formula, case, method, remark, "E_seg relative to the most stable site in bulk Mo, averaged per solute atom (negative if bound) [eV]"
bcc-Mo asymmetric 52.2° Σ75 (3 -4 0)/(2 -11 10) grain boundary with S impurities, "putative ground state, 1.34 solutes/nm²", r2SCAN, not checked against measurements, -3.03